Computed values

| Compound | Symmetry | System | Functional | Remark | Result |
|---|---|---|---|---|---|
| hafnium tin sulfide (HfSn₃S₈) | R3̄m | -1% uniaxial strain along [1-100] | PET-OMat-S+D3(BJ) (machine-learned potential) | - | strain energy 0.451 meV per atom; longitudinal stress in uniaxial tension (+) or compression (−) -0.656 GPa |
| gallium aluminum arsenide (GaAlAs₂) | Cm | +2% biaxial strain in the (001) plane, other dimensions held | PET-OMat-S (machine-learned potential) | - | strain energy 8.663 meV per atom; average in-plane stress (tensile positive) 2.796 GPa |
| La2NP | R-3m | +1% biaxial strain in the (0001) plane, other dimensions held | DFT (PBE) | - | strain energy 2.864 meV per atom; average in-plane stress (tensile positive) 2.003 GPa |
| Pb2ZrHfO6 | Pmm2 | -2% biaxial strain in the (001) plane | MACE-MPA-0 (machine-learned potential) | - | strain energy 7.138 meV per atom; average in-plane stress (tensile positive) -3.524 GPa |
| intermetallic TaNbCo₆ | P4/mmm | +2.4% biaxial strain in the (100) plane | SevenNet-0 (machine-learned potential) | - | strain energy 6.951 meV per atom; average in-plane stress (tensile positive) 3.576 GPa |
| palladium platinum cobalt oxide (PdPtCo₂O₄) | C2/m | +2% biaxial strain in the (010) plane | DFT (LDA) | doubtful | strain energy 12.66 meV per atom |
| Pb₂SbVO₆ | Pmm2 | -0.5% uniaxial strain along [010] | SevenNet-0 (machine-learned potential) | - | strain energy 0.188 meV per atom; longitudinal stress in uniaxial tension (+) or compression (−) -0.828 GPa |
| CaTiCo10 | P6/mmm | -1.5% biaxial strain in the (0001) plane | PET-OMat-S (machine-learned potential) | - | strain energy 4.631 meV per atom; average in-plane stress (tensile positive) -3.892 GPa |
| Rb₂Au₂I₅Cl | Cm | -3% biaxial strain in the (100) plane | DFT (PBEsol) | - | strain energy 10.52 meV per atom; average in-plane stress (tensile positive) -1.610 GPa |
| KCdSb | P4/nmm | -1% biaxial strain in the (001) plane | DFT (PBEsol) | - | strain energy 1.290 meV per atom; average in-plane stress (tensile positive) -0.579 GPa |
| Ba3ZrTi2O9 | P4/mmm | +1% biaxial strain in the (001) plane, other dimensions held | DFT (PBEsol) | - | strain energy 2.990 meV per atom; average in-plane stress (tensile positive) 3.904 GPa |
| intermetallic RuCuAl₂ | Cmmm | -1% biaxial strain in the (100) plane | PET-MAD-S 1.6 (machine-learned potential) | - | strain energy 2.262 meV per atom; average in-plane stress (tensile positive) -2.798 GPa |